Calculations on the point defect Ti(Li) in ferroelectric lithium niobate with G0W0 from r²SCAN + r²SCAN relaxation energies (remark: less sure for a partly filled d or f shell; the host's gap is unsure; a doubtful quasiparticle; not converged with the cell's size; not checked against measurements) yield a (+/2+) defect level above the top of the valence band of 4.53 eV.

Calculations on the point defect W(i) in CuAu-ordered AlGaAs2 [P-4m2, no. 115] (chemically ordered alloy) with G0W0 from r²SCAN + r²SCAN relaxation energies (remark: a lower state may be missing; spin-orbit coupling matters here, and is left out; less sure for a partly filled d or f shell; not converged with the cell's size; not checked against measurements) yield a (0/+) defect level above the top of the valence band of 1.02 eV.

Calculations on the point defect F(i) in Al3YN4 [Cm, no. 8] (chemically ordered alloy) with HSE (remark: a lower state may be missing; the guest may have taken a host atom's site; the host's gap may be too narrow; this method missed its lab check) yield a (+/2+) defect level above the top of the valence band of 0.97 eV, a (+/2+) defect level below the bottom of the conduction band of 2.77 eV, a (−/+) defect level above the top of the valence band of 1.75 eV and a (−/+) defect level below the bottom of the conduction band of 1.99 eV.

Calculations on the S divacancy (both sites in one atomic plane) in a puckered SnS monolayer in vacuum with HSE (remark: the same atoms are lower as another defect; one charge is never the lowest in HSE06 (negative U); such values missed their lab check) yield a (0/+) defect level above the top of the valence band of 0.83 eV, a donor ionization energy (0/+) of 1.40 eV and a Fermi-level position of the +1/0 charge-state transition, with the vacuum level as zero of -4.38 eV.

Calculations on the point defect Sb(Sc) in Al7ScN8 [Cm, no. 8] (chemically ordered alloy) with G0W0 from r²SCAN + r²SCAN relaxation energies (remark: a charge may not be stable; the host's gap may be too narrow; not converged with the cell's size; not checked against measurements) yield a (+/2+) defect level above the top of the valence band of 3.71 eV, a (0/+) defect level above the top of the valence band of 3.61 eV and a (2−/−) defect level above the top of the valence band of 5.35 eV.

Calculations on the V(S)–V(S) complex in zincblende zinc sulfide [F-43m, no. 216] (lowest-energy configuration for each charge state) with HSE (remark: not checked against measurements) yield a (0/2+) defect level above the top of the valence band of 1.83 eV, a ∂(ε(+2/0) − E_VBM)/∂P of -108 meV/GPa and a rate of change with pressure of EC − ET for the (+2/0) level of 171 meV/GPa.

Calculations on P on Si's site in FeSi-type RuSi [P213] with DD-RSH-CAM (remark: an unsure finite-size correction; spin-orbit coupling matters here, and is left out; a less sure level; this method missed its lab check) yield a (0/+) defect level above the top of the valence band of 0.31 eV and a donor ionization energy (0/+) of 0.16 eV.

With DD-RSH-CAM, we obtain for interstitial N in anatase TiO2 [I41/amd] (remark: a lower state may be missing; an unsure finite-size correction; this method missed its lab check) a (3+/5+) defect level above the top of the valence band of 2.20 eV and a (3+/5+) defect level below the bottom of the conduction band of 2.46 eV.

With HSE, we obtain for interstitial O in ZnTe [F-43m] (remark: a lower state may be missing; spin-orbit coupling matters here, and is left out; this method missed its lab check) a (2−/0) defect level above the top of the valence band of 1.29 eV and a (2−/0) defect level below the bottom of the conduction band of 1.03 eV.

With HSE, we obtain for interstitial O in amorphous In-Zn oxide (In:Zn = 1:2) (at a site where it rests at charge 0 as a peroxide ion, with O bonded to Zn at 1.97 Å, In at 2.09 Å, and O bonded to Zn at 2.06 Å, Zn at 2.12 Å, Zn at 2.18 Å) (remark: a learned potential made the glass; not checked against measurements, and a related check on crystals missed; one site in one model) a (2−/0) defect level above the top of the valence band of 1.60 eV.

With HISS, we obtain for the point defect As(O) in monoclinic hafnium oxide (O site type: 3 × Hf at mean 2.08 Å, spin polarization 0 μB at q = +3 and 1 μB at q = +2, metastable minimum used for q = +3) (remark: it has rearranged away from the named sites; one charge is never the lowest (negative U); this method missed its lab check) a (2+/3+) defect level above the top of the valence band of 3.19 eV and a (2+/3+) defect level below the bottom of the conduction band of 3.39 eV.

With HSE, we obtain for Si on Se's site in free-standing monolayer InSe (remark: a charge is only barely stable; such values missed their lab check) a (+/2+) defect level above the top of the valence band of 0.01 eV, a (+/2+) defect level below the bottom of the conduction band of 2.26 eV and a Fermi-level position of the +2/+1 charge-state transition, with the vacuum level as zero of -6.42 eV.

With rev-vdW-DF2, we obtain for free-standing monolayer 2H-MoTe2 with Mo replacing Te next to a vacancy of Te in the opposite Te plane (remark: its spin or shape changed in this method; such values missed their lab check) a (2−/−) defect level above the top of the valence band of 1.36 eV, a (2−/−) defect level below the bottom of the conduction band of -0.25 eV and a Fermi-level position of the -1/-2 charge-state transition, with the vacuum level as zero of -3.72 eV.

Calculations on an interstitial Co atom in borosilicate glass with a B:Si ratio of 4:15 (averaged over cells with only the lowest-energy site of each counted) with PBEsol on r²SCAN geometries (remark: not checked against measurements; the glass is a bond-switching model) yield a (+/2+) defect level above the top of the valence band of 1.31 eV.

Calculations on the point defect C(O) in monoclinic gallium oxide (lowest-energy configuration for each charge state) with HSE (remark: not checked against measurements) yield a (0/4+) defect level above the top of the valence band of 2.30 eV.

Calculations on the point defect Ta(i) in bixbyite yttrium oxide with r²SCAN with HSE06 band edges (remark: a lower state may be missing; spin-orbit coupling matters here, and is left out; less sure for a partly filled d or f shell; an unsure finite-size correction; the host's gap may be too narrow) yield a (4+/5+) defect level above the top of the valence band of 2.76 eV and a (4+/5+) defect level below the bottom of the conduction band of 2.89 eV.

Calculations on Mo on Hf's site in HfSiO4 [I41/amd] with G0W0 from r²SCAN + r²SCAN relaxation energies (remark: less sure for a partly filled d or f shell; the host's gap may be too narrow; not converged with the cell's size; not checked against measurements) yield a (+/2+) defect level above the top of the valence band of 2.08 eV.

Calculations on La_W point defect in suspended monolayer 2H-WS2 with r²SCAN+rVV10 + SOC (remark: such values missed their lab check) yield a (2−/−) defect level above the top of the valence band of 1.68 eV, a (2−/−) defect level below the bottom of the conduction band of 0.03 eV and a Fermi-level position of the -1/-2 charge-state transition, with the vacuum level as zero of -4.04 eV.

With HSE, we obtain for the H(i)–C(i) complex in cubic diamond (carbon) (lowest-energy configuration for each charge state) a (0/+) defect level above the top of the valence band of 1.07 eV, a ∂(ε(+1/0) − E_VBM)/∂P of 1 meV/GPa and a rate of change with pressure of EC − ET for the (+1/0) level of 4 meV/GPa.

Calculations on the point defect P(O) in sinoite (disilicon dinitride oxide) with G0W0 from r²SCAN + r²SCAN relaxation energies (remark: the host's gap may be too narrow; not converged with the cell's size; not checked against measurements) yield a (0/+) defect level above the top of the valence band of 1.71 eV and an acceptor ionization energy (−/0) of 3.64 eV.

Calculations on the point defect La(Mo) in rhombohedral molybdenum disulfide with DD-RSH-CAM (remark: the carriers may be the host's own; may be too deep; less sure for a partly filled d or f shell; a lower state may be missing; this method missed its lab check) yield an acceptor ionization energy (−/0) of 0.14 eV, a (−/0) defect level below the bottom of the conduction band of 1.24 eV, a (2−/−) defect level above the top of the valence band of 0.61 eV and a (2−/−) defect level below the bottom of the conduction band of 0.77 eV.

Calculations on the point defect Ta(Y) in YAG garnet with r²SCAN with HSE06 band edges (remark: spin-orbit coupling matters here, and is left out; less sure for a partly filled d or f shell; the carriers may be the host's own; a charge may not be stable; the host's gap may be too narrow) yield an acceptor ionization energy (−/0) of 6.08 eV and a (−/0) defect level below the bottom of the conduction band of 0.17 eV.

With DD-r²SCAN, we obtain for the point defect Ge(N) in wurtzite gallium nitride (total spin moment of 1 μB in the +4 charge state and 2 μB in the +3 charge state, with a metastable structure in the +4 charge state) (remark: it has rearranged away from the named sites; one charge is never the lowest (negative U); the same atoms are lower as another defect; the spin is unsure) a (3+/4+) defect level above the top of the valence band of 0.41 eV and a (3+/4+) defect level below the bottom of the conduction band of 3.28 eV.

With DD-PBE0 on r²SCAN geometries, we obtain for Al interstitial in a-AlN (averaged over cells with only the lowest-energy site of each counted) (remark: not checked against measurements; a learned potential made the glass; charge or spin leaves the guest in some cells; an electronic state is unsure) a (0/+) defect level above the top of the valence band of 3.20 eV.